Calculated properties

Q: What does r2SCAN give for rhombohedral Ga2 Mg1 O6 Ti1 (R3) (lattice fixed to that of MgAl2TiO6)?
A: The minimum optical phonon frequency ω_min at the Γ point (imaginary modes negative) is 184.8 1/cm.

Q: What does r2SCAN give for tetragonal Ag1 Cu2 In1 S4 (I-42m)?
A: The D(E) averaged from about 0.2 eV below to about 0.2 eV above EF is 0.690 states/eV per atom.

Task: estimate the r2SCAN+D3(BJ) result for monoclinic Cd1 O8 Sn3 Zn1 (Cm).
Answer: highest phonon frequency at q = 0 for the cell used in the calculation 679.0 1/cm

Task: estimate the r2SCAN+D3(BJ)-ATM result for pyrochlore Cd2Ta2O7.
Answer: total (electronic + ionic) dielectric constant 107.0

Measurements on Ir2 Nd1 (Fd-3m) find a saturation moment per atom of 0.49 μB (cubic Laves).
Q: What does HSE06 give for cubic Ir2 Nd1 (Fd-3m)?
A: The total magnetic moment per atom is 1.05 μB/atom.

Task: estimate the PBEsol result for orthorhombic Fe1 Ga1 In1 Mn1 (Pmmm) (under biaxial strain of -3% in the (010) plane) (remark: doubtful: it relaxed to a cell whose proportions differ from the given one's by over 8%).
Answer: D(E) averaged from about 0.2 eV below to about 0.2 eV above EF 0.650 states/eV per atom, average vF 3.805 10⁵ m/s, spin polarisation near the Fermi level -48.20 %, largest on-site spin moment 2.763 Bohr magnetons, total energy per atom referenced to zero strain 20.75 meV/atom and average in-plane stress (tensile positive) -8.594 GPa

Task: estimate the vdW-DF3-opt2 result for Ge3Ga3Sb3Se2S (P31m).
Answer: atomic volume 26.6 Å^3/atom

Task: estimate the r2SCAN result for rhombohedral H1 P1 Ra1 (R3m).
Answer: a 5.087 Å, cell length c 10.94 Å, density 5.244 g cm⁻³, mean nearest-neighbour (NN) spacing 1.946 Å and avg. NN distance (P) 1.441 Å

Q: What does SCAN give for LaYNiCu (Amm2) (remark: doubtful)?
A: The average vF is 3.299 10⁵ m/s.

Q: What does PBEsol give for tetragonal Ni1 Si1 Zn1 (P4_2/mmc)?
A: The ΔEf is -0.20 eV atom⁻¹.

Q: What does r2SCAN+rVV10 give for trigonal Al1 Mo3 Ni2 (P3m1)?
A: The atomic volume is 13.8 Å^3/atom.

Task: estimate the PET-OMAD-S (machine-learned potential) result for V2CuCS2 (P3m1).
Answer: elastic constant C44 52.19 GPa, ν (Hill average) 0.319, longitudinal sound speed in the polycrystalline material 6.848 km s⁻¹, shear sound speed (polycrystalline) 3.529 km s⁻¹ and Debye temperature from elastic constants 508.5 K

Q: What does MACE-MPA-0 (machine-learned potential) give for rhombohedral Hf1 S3 Zn1 (R-3c)?
A: The ΔEf is -1.08 eV atom⁻¹.

Task: estimate the rVV10 result for SeF4 (P21) (at 1 GPa) (remark: doubtful).
Answer: atomic volume 14.7 Å^3/atom

Task: estimate the BEEF-vdW result for trigonal Hg4 S3 Se3 Zn2 (P3m1) (remark: without LO-TO splitting).
Answer: ω_max(Γ) 293 1/cm

Q: What does r2SCAN-L give for orthorhombic Ag1 Au1 Se6 Sr2 Y2 (Amm2)?
A: The ΔEf is -1.62 eV atom⁻¹.

Task: estimate the r2SCAN result for monoclinic Al3 As1 Ga1 N3 (Cm) (4 GPa).
Answer: minimum optical phonon frequency ω_min at the Γ point (imaginary modes negative) 109.8 1/cm

Q: What does HSE06 give for orthorhombic B1 Ga3 P4 (Pmm2)?
A: The atomic volume is 17.9 Å^3/atom.

Q: What does PBEsol give for TiNb2Al9 (Fmmm)?
A: The computed band gap is 0.00 eV.

Task: estimate the r2SCAN result for Na2AgAsSe4 (I-4) (remark: without LO-TO splitting).
Answer: ω_max(Γ) 280 1/cm

Task: estimate the PBEsol result for CaCd2Zn2Se5 (R3m) (remark: without LO-TO splitting).
Answer: ω_max(Γ) 265 1/cm

Q: What does r2SCAN+rVV10 give for rhombohedral Ge1 In1 Sb1 Se4 (R3m) (sheared by +6.75% between the [11-20] and [0001] axes) (remark: doubtful: the gap is so narrow that the bands may be crossed or inverted)?
A: The computed band gap is 0.11 eV.

Q: What does PBEsol give for orthorhombic Si2 Ta1 W1 (Amm2) (remark: without LO-TO splitting)?
A: The ω_max(Γ) is 469 1/cm.

Q: What does HSE06 give for orthorhombic Al1 Hf2 Ni1 (Pmm2)?
A: The shear sound speed (polycrystalline) is 2.054 km s⁻¹ and the Debye temperature from elastic constants is 263.8 K.

Task: estimate the LDA result for trigonal In1 Si1 Te3 (P-31m) (under biaxial strain of +1.6% in the (0001) plane).
Answer: total energy per atom referenced to zero strain 4.297 meV/atom and average in-plane stress (tensile positive) 1.442 GPa

Task: estimate the PET-OMat-S (machine-learned potential) result for monoclinic Al1 As3 B3 P1 (Pm).
Answer: bulk elastic modulus 109 GPa

Task: estimate the PBEsol result for cubic As1 K1 Li1 Rb1 (F-43m).
Answer: ΔEf -0.09 eV atom⁻¹

Q: What does LDA give for tetragonal Al3 W1 (P4/mmm)?
A: The atomic volume is 15.2 Å^3/atom.

Q: What does r2SCAN give for InTaF6 (R-3m) (remark: without LO-TO splitting)?
A: The ω_max(Γ) is 684 1/cm.

Task: estimate the HSEsol result for orthorhombic Co1 Mn1 (Pmma) (under biaxial strain of -0.5% in the (001) plane).
Answer: atomic volume 9.5 Å^3/atom

Task: estimate the r2SCAN result for hexagonal Br1 Fr6 I1 O2 (P-6m2).
Answer: atomic volume 42.3 Å^3/atom

Task: estimate the r2SCAN+rVV10 result for rhombohedral Ba3 Ga4 O9 (R-3m).
Answer: ΔEf -2.43 eV atom⁻¹